Compound, Space group, Theory, Plasma frequency ωp [eV], Square root of the mean-square Fermi velocity [×10⁵ m/s], Product of electrical resistivity ρ and carrier mean free path λ [×10⁻¹⁶ Ω m²], Minimum unscreened plasma frequency [eV], Largest intraband plasma frequency [eV], Best-axis ρλ [×10⁻¹⁶ Ω m²]
orthorhombic La4Bi2AsS, Imma, r2SCAN+rVV10, 2.74, 5.10, 34.6, 2.68, 2.78, 33.4